Calculated properties

| compound | symmetry | system | functional | remark | result |
|---|---|---|---|---|---|
| α-quartz germanium dioxide | - | Mg-for-Ge substitution (Mg_{Ge}), charge -1, spin 1/2, about C2 symmetry, nucleus: O with 1 Ge at 1.74 Å and 1 Mg at 1.96 Å, with the most spin, mean of 2 alike | DFT-HSE06 | - | ¹⁷O HFC principal value A_ii (lowest in magnitude) 36.3 MHz; intermediate-magnitude principal value of the ¹⁷O hyperfine tensor 37.4 MHz; largest-magnitude principal value of the ¹⁷O hyperfine tensor -189 MHz; core-polarization contribution to the ¹⁷O isotropic hyperfine coupling constant 64.4 MHz |
| gas-phase formation of SnH4 and CH4 from SnH3(CH3) and H2 by protonolysis | - | - | r2SCAN-D4//ωB97X-D3(BJ) | - | H(products) − H(reactants) at 298 K -35.1 kJ mol⁻¹ |
| CH3CH2CH2C(ads) → CH3CH2CHC(ads) + H(ads) on the Ir(100) surface | - | - | optB88-vdW//rev-vdW-DF2 | the same calculation in rev-vdW-DF2 missed its lab check | activation energy (E_a) relative to the adsorbed reactant state 0.71 eV |
| interstitial O near the interface of orthorhombic Hf0.5Zr0.5O2(100) on amorphous SiO2 | - | 5.6 Å into the orthorhombic Hf0.5Zr0.5O2 from interface 2, bonded to 2 Hf + 1 O at charge 0, bonded to 2 Hf + 1 Zr at charge -2 | DFT-r2SCAN | one site in one model; shallow levels aren't counted | stable charge state (E_F at VBM of orthorhombic Hf0.5Zr0.5O2) 0.00 e; thermodynamically stable charge state at E_F = E_CBM of orthorhombic Hf0.5Zr0.5O2 -2 e |
| rhombohedral YOF | R-3m | P on F's site | G₀W₀@r2SCAN + r2SCAN relaxation energies | an unsure finite-size correction; the host's gap may be too narrow; not converged with the cell's size; not checked against measurements | transition level ε(4+/6+) measured from the VBM 2.22 eV |
| Si(110), with one H on each top Si atom | - | etch step (*Si)(*SiH)2Si(NH2) + HF(g) → (*Si)(*SiH)SiF(NH2) + *SiH2 (HF breaking the Si-Si chain bond), 1.25 nm² cell | HSE06-D3(BJ)//r2SCAN+rVV10 | its k-points omit Γ, so the gap may be too wide | calculated thin-slab energy gap before the reaction step, taking surface states into account 2.50 eV; vacuum-aligned HOMO level of the starting slab -5.50 eV; slab conduction band minimum (CBM) including surface states, relative to vacuum, before reaction -3.00 eV; calculated electronic band gap of the thin slab in the transition structure, with surface states included 2.48 eV; calculated electronic band gap of the product-adsorbed thin slab, with surface states included 2.47 eV |
| baddeleyite (zirconia) | - | S-for-O substitution (S_{O}), charge +3, spin 1/2, on the O site with 3 Zr at a mean 2.09 Å, about C1 symmetry, nucleus: Zr with 7 O at 2.02 to 2.38 Å, 3.46 Å from the atom with the most spin | DFT-HSE06 | this charge is never the stable one; the isotropic part lacks core polarization | ⁹¹Zr anisotropic hyperfine coupling constant b (A∥ = a + 2b) -1.77 MHz |
| amorphous indium gallium zinc oxide with an atomic ratio of In:Ga:Zn = 5:1:6 | - | In atom (bonded to 5 O and 1 H; to 5 O without the defect; 2.19 Å from the defect) at an O vacancy holding one H (charge -1; as H on metal; the missing O was bonded to 3 In and 1 Ga; nearest metals In at 2.2 Å, In at 2.6 Å, Ga at 2.7 Å, In at 2.8 Å and In at 3.3 Å) | DFT-r2SCAN | not checked against measurements; a learned potential made the glass; it may ionize in a larger cell; metals trap two of the electrons, and in HSE06 such forms are almost never as stable as charge +1; without the cell's charged background, about 0.2 eV higher per unit of positive charge; with the core hole its sign may differ | initial-state ΔBE(In 1s) vs. the In mean in the defect-free film -0.24 eV; initial-state ΔBE(In 1s) vs. the same atom without the defect -0.09 eV |
| amorphous indium gallium zinc oxide with an atomic ratio of In:Ga:Zn = 3:1:2 | - | Zn atom (neighbours O at 1.91, 1.91 and 2.01 Å; H at 1.70 Å; nearest metal In at 2.97 Å; 1.7 Å from the defect) at interstitial H (charge -1; as H on metal; nearest metals Zn at 1.7 Å, In at 1.9 Å, In at 2.2 Å, In at 2.8 Å and In at 3.2 Å) | HSE06 on r2SCAN geometries | such values missed their lab check; a learned potential made the glass; usually not the lowest form at this charge | C_Q (e²qQ/h) of ⁶⁷Zn 24.6 MHz; EFG asymmetry parameter η 0.68 |
| dissociation of adsorbed Si2H6 into 2 adsorbed SiH3 on Mo(110) at a Cp precoverage of 2.3 nm⁻² | - | supercell area of 1.75 nm² | optB88-vdW//rev-vdW-DF2 | not checked against measurements; an adsorbed state may be short-lived; it may split as it lands | energy change of the surface reaction, each species adsorbed on its own -3.83 eV |
| Al vacancy near the interface of a SiO2 layer on the polar faces of Al0.25Ga0.75N | - | 5.8 Å deep in Al0.25Ga0.75N, measured from interface 1 (metal-polar (0001) face of Al0.25Ga0.75N against SiO2), 4 N neighbours | DFT-HSE06 | one site in one model; this method missed its lab check | isotropic N-14 hyperfine coupling constant of the atom with the largest spin density, charge state 0 12.4 MHz |
| wurtzite ZnO | P63mc | Cu on Zn's site next to In on Zn's site, charge +1, spin 1/2, about C1 symmetry, nucleus: O with 2 Zn at 1.99 Å, 1 In at 2.03 Å and 1 Cu at 2.14 Å, 2.14 Å from the atom with the most spin | PBEsol on HSE06 geometries | rough, as it's sensitive to the k-mesh | isotropic part of the ¹⁷O hyperfine tensor 3.57 MHz; ¹⁷O anisotropic hfi parameter (A∥ − a)/2 -2.22 MHz |
| ditungsten carbide (W2C) | P-31m | Ir-for-C substitution (Ir_{C}), lowest-energy inequivalent site, rich limits bounded by the elemental phases or spontaneous vacancy formation, competing compounds not considered | DFT-r2SCAN | not checked against measurements | solution energy of Ir under W-rich conditions, relative to bulk Ir 4.33 eV; solution energy of Ir under C-rich conditions, relative to bulk Ir 4.42 eV |
| wurtzite-phase ZnO in which selenium occupies 4.17% of the anion positions | - | unstressed, Zn48O46Se2 simulation cell, polarization switching of 48 f.u. along the lowest unconstrained path identified | DFT (LDA) | not checked against measurements | barrier height for polarization switching 63.8 meV per formula unit |
| pristine monoclinic HfO2(001) | - | surface Hf atom (bonded to 5 O, and to O of the adsorbate; 0.8 Å below the adsorbate-free surface's top heavy atom) beside intact adsorbed CO2, surface concentration Γ = 0.95 nm⁻² | r2SCAN+rVV10 | the surface is metastable, as it has a lower form | minimum Hf–O bond length 2.01 Å; largest bonded Hf–O distance 2.24 Å; r(Hf_surf–O_ads) 2.30 Å |
| Re adatom on Pt(111) | - | - | r2SCAN+rVV10 | - | closest Pt separation at the energetically most favourable adsorption site 2.32 Å; vertical adatom height in the most favourable adsorption site, referenced to the clean surface's outermost atom 1.50 Å; Bader charge at the most stable site 0.74 e; magnitude of the Hirshfeld atomic spin population N↑ − N↓ of the adatom at the minimum-energy site 1.10 Bohr magnetons; hcp versus fcc hollow energy difference, hcp minus fcc 0.240 eV |
| InGaZnO4 in non-crystalline form | - | one Ne atom, energetically preferred site in one glass model, centered 2.53 Å from the nearest atom of the unperturbed network, closest approach Ne–O at 2.62 Å | r2SCAN+rVV10 | not checked against measurements; a learned potential made the glass | E(host + dissolved gas) − E(host) − E(free gas) 0.01 eV; change in zero-point energy on dissolution 0.03 eV |
| cubic gallium phosphide | - | Hf interstitial (Hf_{i}), most stable configuration on the diffusion path | DFT-PBEsol | not checked against measurements | relaxation volume in charge state +4 with the Fermi level at the valence band maximum 34.5 Å³; ΔV_rel (q = +4, E_F = E_C) 21.0 Å³ |
| amorphous Al2O3/amorphous InGaZnO4 heterostructure | - | added F atom (bonded to 2 Al at 1.82 to 1.88 Å with an angle of 166°; 2.9 Å into the amorphous Al2O3 from the interface) at an O vacancy with added 2 F (charge 0; 2.3 Å into the amorphous Al2O3 from the interface) in a stack | PBEsol ΔSCF on HSE06 geometries | atoms' shifts narrowly missed their lab check; one small model of the interface | core-level F 1s binding energy (on a scale that puts the mean O 1s line of the amorphous Al2O3 at 531 eV, calibrated to one measured line of each element) 685.86 eV |
| 4H-SiC(0001), with one OH on each top Si atom | - | ordered monolayer of the silanetriol C6H8O3Si (O-H* + R-Si(OH)3 → O-Si(OH)2R* + H2O, R = phenyl), 4.07 molecules per nm², 2 per cell | r2SCAN+rVV10 on rev-vdW-DF2 geometries | this kind of calculation missed its lab check; on the hexagonally stacked one of this polytype's two terraces; such changes were mostly too negative; the silanes aren't cross-linked; the uncoated slab has two close forms, which differ in work function | work function change upon coating (vacuum level shift, no band bending) -0.07 eV |
| β-Si3N4(0001) at surface densities of 6.0 Cl nm⁻² and 6.0 NH nm⁻² | - | etch step (*N)2(*NH)SiCl + HF(g) + H2O(g) → (*N)2SiClF + *NH2 + H2O(g) (HF breaking the Si-N back bond (to *NH), with H2O as the proton's relay), cell area 1.50 nm² | r2SCAN+rVV10 | one edge is a state of the slab's back; the path runs on past a lower adduct | highest occupied energy level of the slab relative to vacuum after the reaction step and removal of any gaseous product -6.56 eV; vacuum-aligned lowest unoccupied level of the product slab, free of gaseous products -1.98 eV |
| single H substituting for one O in amorphous In–Sn oxide of composition In:Sn = 5:1 | - | site-averaged | DD-PBE0 | a learned potential made the glass; not checked against measurements; leaves out levels buried in the valence band, so may be too shallow; some of its traps are shallow in r2SCAN, and may ionise in a larger cell | E_d − E_C (filled KS defect level), q = -1 -1.13 eV |
| clean GaAs(110) slab | - | band of the antisymmetric N-C stretch of CH3 bonded to N (one mode per cell) at the reacting site after the step SiMe3(NMe2) → SiMe3* + NMe2*, 1.4 nm² surface cell | DFT-PBEsol | not checked against measurements; the product may have lower forms | IR band intensity per simulation cell (electric field along the surface normal) 0.7 km/mol |
| dissociation of adsorbed SiHCl3 into adsorbed SiCl3 and H on the C-covered, Si-terminated Mo3Si(110) surface (8.9 C nm⁻²) | - | supercell area of 1.35 nm² | optB88-vdW//rev-vdW-DF2 | the same calculation in rev-vdW-DF2 missed its lab check on clean surfaces' barriers; the surface itself rearranges; may include a further rebuilding of the surface; any barrier to entering the layer is left out | TS energy vs. gas-phase reactant 0.04 eV |
| dititanium nitride (Ti2N) | P4_2/mnm | Br interstitial (Br_{i}), another low-lying site, Br displaces N and occupies its site, adjacent to 6 Ti (host N off the lattice sites), 0.04 Å from the nearest ideal N site | DFT-r2SCAN | rough, from a coarse k-mesh | V_rel 20.6 Å³ |
| reaction H2* → 2 H* on Si-terminated PtSi(011) (axes b < a < c) precovered with 12.7 Pt per nm² | - | supercell area of 1.58 nm² | r2SCAN+rVV10//rev-vdW-DF2 | the same calculation in rev-vdW-DF2 missed its lab check on clean surfaces' barriers; the surface itself rearranges; the layer rearranges into a lower form than its reference; it may split as it lands; the layer has a lower arrangement that the search missed; counts from the reactant's rearranged layer; the layer is metastable | activation energy (E_a) relative to the adsorbed reactant state 0.00 eV |
| amorphous indium gallium zinc oxide with an atomic ratio of In:Ga:Zn = 1:4:1 | - | O atom (bonded to 3 Ga at 1.86 to 1.99 Å), pristine, quenched model 7 | HSE06 on r2SCAN geometries | such values missed their lab check; a learned potential made the glass | electric quadrupole coupling constant C_Q of the O-17 nucleus 6.17 MHz |
| amorphous SiO2/amorphous InGaZnO4 heterostructure | - | O atom (bonded to 1 Zn at 1.99 Å and 2 In at 2.04 Å; 3.5 Å from the defect's centre; 1.2 Å into the amorphous InGaZnO4 from the interface) at an O vacancy with added H (charge +1; 1.3 Å into the amorphous SiO2 from the interface) in a stack | r2SCAN ΔSCF on HSE06 geometries | atoms' shifts narrowly missed their lab check; one small model of the interface; includes a wider rearrangement of the stack; atoms move off their sites; the passivant doesn't stay bonded at the defect; a lower structure may be missing | E_B − ⟨E_B⟩ for O 1s (average taken inside the amorphous InGaZnO4 without the defect) -0.06 eV |
| wurtzite Al0.67Sc0.33N(0001) sandwiched between short-circuited Ru(0001) electrodes | - | 8 cation planes thick, ordered alloy with zigzag chains of the rarer cation, hcp Ru strained to fit the film, abrupt single-domain model, with 1 N added for each outermost cation at its top interface, polarized toward the top interface | RPBE on r2SCAN+rVV10 geometries | not checked against measurements; includes any change in the interface's reconstruction | formation energy with respect to the stoichiometric interface and N2 at 0 K, without corrections -0.40 eV per N added |
| amorphous oxide of In and Zn in the atomic ratio 1:1 | - | In atom (bonded to 5 O; 3.08 Å from the defect) at interstitial H (charge -1; as a hydroxyl; nearest metals Zn at 2.4 Å, Zn at 2.5 Å, Zn at 2.8 Å, Zn at 2.8 Å and Zn at 2.8 Å) | LAK on r2SCAN geometries | such values missed their lab check, which had only other elements; a learned potential made the glass; it may ionize in a larger cell; metals trap two of the electrons, and in HSE06 such forms are almost never as stable as charge +1 | C_Q(¹¹⁵In) -174 MHz |
| aluminum nitride (AlN) | F-43m | tensile loading in the [100] direction, uniaxial stress state | RPBE | - | true stress in tension at 1% strain 1.84 GPa; true stress in tension at 2.5% strain 4.83 GPa; true stress in tension at 5% strain 10.4 GPa; true stress in tension at 7.5% strain 16.5 GPa; true stress in tension at 10% strain 23.0 GPa; true stress in tension at 12.5% strain 29.9 GPa |
| cubic yttrium oxide | - | migration of the Ta interstitial, path: the lowest for long-range travel, charge +2 | DFT-r2SCAN | a change of spin could lower the barrier; the supercell may bias an open shell's anisotropy; not checked against measurements | E_m(ΔV/V_0 = -1.5%, hydrostatic strain) 2.405 eV; E_m(ΔV/V_0 = +1.5%, hydrostatic strain) 2.388 eV; lowest migration barrier over all orientations under -2% biaxial strain in the (001) plane 2.123 eV; lowest migration barrier over all orientations under +2% biaxial strain in the (001) plane 1.963 eV; minimum hopping barrier among orientations at ε = -1% under uniaxial stress σ ∥ [110] 2.317 eV; minimum hopping barrier among orientations at ε = +1% under uniaxial stress σ ∥ [110] 2.235 eV |